Simulation summary

Compound	Symmetry	System	Theory	Remark	Result
YSH	P6_3/mmc	ε_biax = -1% in the (11-20) plane	PET-OMat-S (machine-learned potential)	-	volume 15 Å³/atom
InGaS2	P3m1	-	r2SCAN+D3(BJ)	-	formation energy -0.8 eV/atom
SrNiTeO6	P312	+3.6% biaxial strain in the (0001) plane	DD-RSH-CAM+SOC	-	calculated band gap 4.2 eV
Cs2S2O5	P1	-	SevenNet-l3i5 (machine-learned potential)	-	bulk modulus 12 GPa
Sc3InO	Pm-3m	-	r²SCAN	-	formation energy -1.6 eV/atom
RbCrS2	R3m	under biaxial strain of +2% in the (10-10) plane, other dimensions fixed	revTPSS	-	largest spin moment on one atom 3.021 μB
Sn2Pt2S7Te	Cm	[001], [010] shear strain component = +1.8%	PET-MAD-S 1.6 (machine-learned potential)	-	lowest optical phonon at the zone centre (negative if imaginary) 70.16 cm⁻¹
Zr2PdAu	Fm-3m	-	WC	-	volume 19 Å³/atom
GeAs2S4	R-3m	-	DFT-LDA	without LO-TO splitting	highest zone-center phonon 328 cm-1
Na3TeF	Pm-3m	-	B1WC	-	calculated band gap 3.3 eV
La6As3P	Cm	+1.5% strain along [100], no Poisson relaxation	r²SCAN	without LO-TO splitting	highest zone-center phonon 244 cm-1
Ti2Ta4CN5	P3m1	-	r²SCAN	-	magnetic moment 0.1 μB/atom
In4Al2AsP5	P3m1	-	GGA-PBEsol	-	transverse speed of sound in a polycrystal 2.842 km/s; elastic Debye temperature 326.9 K
Pb2IrBiO6	R-3	-	HSE	-	density of states within about 0.2 eV of the Fermi level 0.358 states/eV per atom
LaY5Mo2O12	P1	-	HSE	-	calculated band gap 2.9 eV
Zr4SiC2Sb	P-6m2	-	DFT-LDA	doubtful: it includes the strain energy of another functional's geometry	formation energy -0.9 eV/atom
LiMgSeI	R3m	-	PET-OMat-S (machine-learned potential)	-	elastic constant C44 7.16 GPa; Poisson's ratio (Hill average) 0.343; longitudinal speed of sound in a polycrystal 3.489 km/s; transverse speed of sound in a polycrystal 1.708 km/s; elastic Debye temperature 184.9 K
NaAl2S3I	Cm	ε_biax = -2.25% in the (001) plane	DD-r2SCANH	-	calculated smallest direct gap 4.634 eV
Rh6CuNiAl4	I4/mmm	-	DFT-LDA	doubtful: it includes the strain energy of another functional's geometry	formation energy -0.7 eV/atom
Ta4MoW5	P4/mmm	-	HSE	without LO-TO splitting	highest zone-center phonon 264 cm-1
TaNbMoRh	P4mm	-	r²SCAN	-	density of states within about 0.2 eV of the Fermi level 0.705 states/eV per atom; mean Fermi velocity 4.142 10⁵ m/s; Drude plasma energy (mean over directions) 5.070 eV; Drude plasma energy (in the basal plane) 5.105 eV; Drude plasma energy (along c) 4.998 eV; resistivity times mean free path, ρλ (mean over directions) 9.503 10⁻¹⁶ Ω m²
Zr3Co2In3	P-62m	-	MACE-MPA-0 (machine-learned potential)	-	shear modulus (Hill average) 50.76 GPa; Young's modulus (Hill average) 132.0 GPa; elastic constant C11 180.6 GPa; elastic constant C12 87.20 GPa; elastic constant C13 78.03 GPa; elastic constant C33 151.1 GPa
1T-hafnium disulfide	P-3m1	[1-100], [11-20] shear strain component = +1.2%	rev-vdW-DF2	-	energy relative to the unstrained cell 0.568 meV/atom; shear stress 0.698 GPa
SnBi4S7	P-3m1	-1.2% [11-20] uniaxial strain	HSE	-	calculated band gap 1.1 eV